Simulation summary

| Compound | Symmetry | Method | Remark | Mixing energy relative to CoNi and CoFe in the P-6m2 structure [meV/atom] |
|---|---|---|---|---|
| hexagonal Co4FeNi3 | #187 | DFT (PBEsol) | doubtful | -30.85 |